r²SCAN run on Cu₂TeS₃ [Cc] finished: polaron-renormalized hole effective mass = 1.8 m₀
r²SCAN run on Zn2SnSiP4 [I-4] finished: polaron-renormalized hole effective mass = 0.45 m₀
r2SCAN+rVV10 and r2SCAN run on ZnSnSbP [Cc] finished: polaron-renormalized hole effective mass = 0.17 m₀
r²SCAN run on SrCaZnAsP [Cmc21] finished: polaron-renormalized hole effective mass = 0.57 m₀